Computed values

non-crystalline SiO<sub>2</sub> bearing 4.1 fluorine atoms per nm², etch step (*O)SiF3 + *Si-F → *O-*Si + SiF4(g) (SiF4 leaving, with a neighbour's F; once the site has reacted with 2 HF), at the silicon atom originally bound to fluorine at 1.56, 1.57 and 1.57 Å and to oxygen at 1.60 Å, with the 1.60 Å bond being cleaved, 1.45 nm² slab model by r2SCAN+rVV10 (remark: one patch of a glass that a learned potential made; one site of one small amorphous model; the surface is metastable, as it has a lower form) => Si-F distance at the transition state (a bond that the reaction forms) 1.68 Å, scissile Si–F bond length in the transition structure 2.17 Å, scissile Si–O bond length in the transition structure 1.87 Å